DFT results

revTPSS predicts that Sr2RuS4 in I4/mmm (at 2 GPa) has an average DOS within approximately ±0.2 eV of the Fermi level of 0.657 states/eV per atom.
GGA-PBEsol gives TiFe2Si3 in Cmmm an average DOS within approximately ±0.2 eV of the Fermi level of 0.659 states/eV per atom, a GH of 85.16 GPa, a Hill-averaged Young's modulus of 219.2 GPa, an isotropic Poisson ratio (VRH) of 0.287, a polycrystalline longitudinal elastic wave velocity vl of 7.611 km/s and a transverse elastic wave velocity in the polycrystal of 4.162 km/s.
HSE predicts that ZrS in P4/nmm has an average DOS within approximately ±0.2 eV of the Fermi level of 0.501 states/eV per atom and a mean magnitude of the group velocity on the Fermi surface of 5.957 10⁵ m/s.
rev-vdW-DF2 predicts that Zr2TiSe6 in P-31m has an average DOS within approximately ±0.2 eV of the Fermi level of 0.171 states/eV per atom.
HSE gives Cu3Au-type PdCu3 ([001] axis strained uniaxially by +2%) an average DOS within approximately ±0.2 eV of the Fermi level of 0.252 states/eV per atom and a mean magnitude of the group velocity on the Fermi surface of 10.12 10⁵ m/s.
WC predicts that TiAl3-type VPt3 ((001) in-plane biaxial strain of +2.4%) has an average DOS within approximately ±0.2 eV of the Fermi level of 0.955 states/eV per atom, a mean magnitude of the group velocity on the Fermi surface of 2.826 10⁵ m/s, a spin polarisation of the electronic states near the Fermi level of 21.73 % and a maximum local spin moment of 0.326 μB. Experimentally, unstrained VPt3 (phase not stated) has an ordered moment of 1 μB (for V, 1.7 K, atomically ordered).
r²SCAN predicts that HfNi2Ru4Zn in Amm2 ((001) in-plane biaxial strain of -0.75%) has an average DOS within approximately ±0.2 eV of the Fermi level of 0.878 states/eV per atom, a strain energy Es of 1.573 meV per atom and an average in-plane stress (σxx + σyy)/2 (tensile > 0) of -2.471 GPa.
GGA-PBEsol predicts that MgWMn2B4 in Pmmm (on the lattice of MgCrMn2B4) has an average DOS within approximately ±0.2 eV of the Fermi level of 0.443 states/eV per atom, a GH of 174.4 GPa, a Hill-averaged Young's modulus of 431.3 GPa, an isotropic Poisson ratio (VRH) of 0.236, a polycrystalline longitudinal elastic wave velocity vl of 7.737 km/s and a transverse elastic wave velocity in the polycrystal of 4.545 km/s.
HSE predicts that FeCo2PtNi4 in Pmmm has an average DOS within approximately ±0.2 eV of the Fermi level of 0.247 states/eV per atom, a spin polarisation of the electronic states near the Fermi level of -40.03 % and a maximum local spin moment of 3.398 μB.
HSE predicts that VAu5As in P4/mmm (in the VPd5As lattice) has an average DOS within approximately ±0.2 eV of the Fermi level of 0.356 states/eV per atom, a spin polarisation of the electronic states near the Fermi level of 10.79 % and a maximum local spin moment of 2.526 μB.
mBEEF predicts that Ti3V2Hf3 in Immm (at 12 GPa) has an average DOS within approximately ±0.2 eV of the Fermi level of 1.591 states/eV per atom.
HSE gives Li2CaAg2Bi2 in R-3m an average DOS within approximately ±0.2 eV of the Fermi level of 0.121 states/eV per atom.
TM predicts that Ni2Al3 in I4/mmm has an average DOS within approximately ±0.2 eV of the Fermi level of 0.266 states/eV per atom.
GGA-PBEsol gives UCoGa5 in P4/mmm an average DOS within approximately ±0.2 eV of the Fermi level of 0.636 states/eV per atom.
r²SCAN gives IrPtNi2Al4 in I4mm (-1.5% uniaxial strain along [110]) an average DOS within approximately ±0.2 eV of the Fermi level of 0.420 states/eV per atom, a strain energy Es of 0.759 meV per atom and a stress along the uniaxial loading direction (positive for tension) of -1.492 GPa.
r2SCAN+rVV10 predicts that anti-CdI2-type Ti2O has an average DOS within approximately ±0.2 eV of the Fermi level of 0.319 states/eV per atom and a mean magnitude of the group velocity on the Fermi surface of 4.274 10⁵ m/s.
TPSS predicts that IrNiSi in P4/nmm has an average DOS within approximately ±0.2 eV of the Fermi level of 0.786 states/eV per atom.
r²SCAN gives Ru4NiAl5 in C2/m ([010] axis strained uniaxially by +1.5%) an average DOS within approximately ±0.2 eV of the Fermi level of 0.435 states/eV per atom, a strain energy Es of 2.819 meV per atom and a stress along the uniaxial loading direction (positive for tension) of 4.628 GPa.
MS1 predicts that La3Au2 in I4/mmm has an average DOS within approximately ±0.2 eV of the Fermi level of 0.843 states/eV per atom.
AM05 gives VNi2Si in P21/m (at a pressure of 20 GPa) an average DOS within approximately ±0.2 eV of the Fermi level of 0.647 states/eV per atom.
WC gives La5As4Sb in I4/mmm ((001) in-plane biaxial strain of +1.5%) an average DOS within approximately ±0.2 eV of the Fermi level of 0.093 states/eV per atom.
r²SCAN predicts that VCoGe2 in P4/nmm has an average DOS within approximately ±0.2 eV of the Fermi level of 0.696 states/eV per atom, a GH of 91.86 GPa, a Hill-averaged Young's modulus of 230.3 GPa, a C11 of 269.5 GPa, a C12 of 125.5 GPa and a C13 of 94.61 GPa.
GGA-PBEsol gives IrAgCu2 in P2/m an average DOS within approximately ±0.2 eV of the Fermi level of 0.702 states/eV per atom and a mean magnitude of the group velocity on the Fermi surface of 3.963 10⁵ m/s.
rev-vdW-DF2 predicts that CrS2 in P-3m1 has an average DOS within approximately ±0.2 eV of the Fermi level of 0.675 states/eV per atom, a mean magnitude of the group velocity on the Fermi surface of 2.688 10⁵ m/s, a spin polarisation of the electronic states near the Fermi level of 85.61 % and a maximum local spin moment of 2.300 μB.